First-principles data

[r2SCAN + T-matrix and Boltzmann transport] 3C-SiC, C-site Ge, neutral, 1e20 defects/cm³ (remark: this method missed its lab check): mean phonon-defect scattering rate from the force-constant change alone (2 THz) = 0.057 ns⁻¹, mean phonon-defect scattering rate from the force-constant change alone (3 THz) = 0.32 ns⁻¹, mean phonon-defect scattering rate from the force-constant change alone (4 THz) = 1.2 ns⁻¹, mean phonon-defect scattering rate from the force-constant change alone (6 THz) = 11 ns⁻¹, mean phonon-defect scattering rate from the force-constant change alone (8 THz) = 100 ns⁻¹, mean phonon-defect scattering rate from the force-constant change alone (12 THz) = 74 ns⁻¹